{"compound": "BePaGe", "space_group": "#109", "method": "r2SCAN", "E_f [eV per atom]": -0.42}
{"compound": "Bi3Te3BrCl2", "space_group": "#157", "method": "r2SCAN+rVV10", "E_f [eV per atom]": -0.66}